According to r2SCAN+rVV10 shifted to the HSE06 gap, triclinic C20H20CoN6O10 (P-1, #2) has an E_onset (direct absorption, α = 10/μm) of 4.80 eV.
According to r2SCAN+rVV10 shifted to the HSE06 gap, monoclinic K3Y2NpTe6 (C2/m, #12) has an E_onset (direct absorption, α = 10/μm) of 3.00 eV.
According to r2SCAN+rVV10 shifted to the HSE06 gap, monoclinic C18H11F (P2_1, #4) has an E_onset (direct absorption, α = 10/μm) of 2.37 eV.
According to r2SCAN+U+rVV10 shifted to the HSE06 gap, monoclinic Mo2OCl8 (C2/m, #12) has an E_onset (direct absorption, α = 10/μm) of 1.48 eV and an absorption coefficient at 589 nm from direct transitions of 15 per μm.
According to r2SCAN+rVV10 shifted to the HSE06 gap, C36H16N4O2 (P-1) has an E_onset (direct absorption, α = 10/μm) of 1.34 eV.
At the r2SCAN+U+rVV10 shifted to the HSE06 gap level, triclinic Cs2MoI4Cl2 (P-1, #2) shows an E_onset (direct absorption, α = 10/μm) of 0.69 eV.
According to r2SCAN shifted to the HSE06 gap, orthorhombic SnO (P2_12_12_1, #19) has an E_onset (direct absorption, α = 10/μm) of 2.39 eV.
According to r2SCAN+rVV10 shifted to the HSE06 gap, orthorhombic SiSe (Cmc2_1, #36) has an E_onset (direct absorption, α = 10/μm) of 2.71 eV and an absorption coefficient at 589 nm from direct transitions of 5.6 per μm.
At the r2SCAN+rVV10 shifted to the HSE06 gap level, monoclinic K2Tl2Se2S (C2/m, #12) shows an E_onset (direct absorption, α = 10/μm) of 0.90 eV and a limiting efficiency of a 0.5-micrometre-thick solar cell based on the direct absorption spectrum of 10.9 %.
At the r2SCAN shifted to the HSE06 gap level, triclinic RhSnF6 (P-1, #2) shows an E_onset (direct absorption, α = 10/μm) of 5.69 eV.
At the r2SCAN shifted to the HSE06 gap level, monoclinic HoB12H12 (C2/c, #15) (remark: 4f levels left out) shows an E_onset (direct absorption, α = 10/μm) of 3.63 eV.
At the r2SCAN+U shifted to the HSE06 gap level, triclinic Ce3CI5 (P-1, #2) shows an E_onset (direct absorption, α = 10/μm) of 1.64 eV.
At the r2SCAN shifted to the HSE06 gap level, monoclinic RbLiZrS3 (P2_1/m, #11) shows an E_onset (direct absorption, α = 10/μm) of 3.34 eV.
At the r2SCAN shifted to the HSE06 gap + SOC level, tetragonal SrBiSe2F (P4/nmm, #129) shows an E_onset (direct absorption, α = 10/μm) of 1.22 eV.
At the r2SCAN+rVV10 shifted to the HSE06 gap level, monoclinic C5H5N5O5 (C2/c, #15) shows an E_onset (direct absorption, α = 10/μm) of 3.27 eV.
According to r2SCAN shifted to the HSE06 gap, monoclinic CuGeSbO5 (C2/c, #15) has an E_onset (direct absorption, α = 10/μm) of 1.02 eV.
At the r2SCAN+rVV10 shifted to the HSE06 gap level, orthorhombic CHAgO2 (Pccn, #56) shows an E_onset (direct absorption, α = 10/μm) of 5.63 eV.
At the r2SCAN shifted to the HSE06 gap level, hexagonal Sm3CoAlS7 (P6_3, #173) (remark: 4f levels left out) shows an E_onset (direct absorption, α = 10/μm) of 3.46 eV.
According to r2SCAN+rVV10 shifted to the HSE06 gap, triclinic KPbPtBr6 (P1, #1) has an E_onset (direct absorption, α = 10/μm) of 2.89 eV.
At the r2SCAN+rVV10 shifted to the HSE06 gap level, triclinic C28H14Cl2N4 (P-1, #2) shows an E_onset (direct absorption, α = 10/μm) of 0.59 eV, an absorption coefficient at 589 nm from direct transitions of 26 per μm and a limiting efficiency of a 0.5-micrometre-thick solar cell based on the direct absorption spectrum of 6.1 %.
According to r2SCAN+U+rVV10 shifted to the HSE06 gap, monoclinic CsTi(C2O4)2·5H2O (P2_1/m, #11) has an E_onset (direct absorption, α = 10/μm) of 6.23 eV.
At the r2SCAN+rVV10 shifted to the HSE06 gap level, triclinic C14H14F6N2O6S2 (P-1, #2) shows an E_onset (direct absorption, α = 10/μm) of 4.63 eV.
At the r2SCAN shifted to the HSE06 gap level, trigonal CaCu2F9 (P321, #150) shows an E_onset (direct absorption, α = 10/μm) of 0.96 eV.
At the r2SCAN shifted to the HSE06 gap level, orthorhombic K3CmO3 (Imma, #74) shows an E_onset (direct absorption, α = 10/μm) of 4.38 eV.
According to r2SCAN shifted to the HSE06 gap, orthorhombic K2PdBrF3 (Amm2, #38) has an E_onset (direct absorption, α = 10/μm) of 3.97 eV.
According to r2SCAN+rVV10 shifted to the HSE06 gap, monoclinic TlPb2NpBr8 (P2/m, #10) has an E_onset (direct absorption, α = 10/μm) of 4.26 eV.
At the r2SCAN+rVV10 shifted to the HSE06 gap level, Rb2AuBr (Cmcm) shows an E_onset (direct absorption, α = 10/μm) of 2.02 eV and an absorption coefficient at 589 nm from direct transitions of 10 per μm.
At the r2SCAN shifted to the HSE06 gap level, rhombohedral Li4Sc3PuS8 (R-3m, #166) shows an E_onset (direct absorption, α = 10/μm) of 2.71 eV.
At the r2SCAN+rVV10 shifted to the HSE06 gap level, tetragonal BaSbTe2F (P4/nmm, #129) shows an E_onset (direct absorption, α = 10/μm) of 0.54 eV.
According to r2SCAN+rVV10 shifted to the HSE06 gap, monoclinic HgPoCl (C2/m, #12) has an E_onset (direct absorption, α = 10/μm) of 1.40 eV.
According to r2SCAN+U shifted to the HSE06 gap, triclinic NiInF6 (P-1, #2) has an E_onset (direct absorption, α = 10/μm) of 4.28 eV.
According to r2SCAN+rVV10 shifted to the HSE06 gap, triclinic GeTeSe (P1, #1) has an E_onset (direct absorption, α = 10/μm) of 1.91 eV.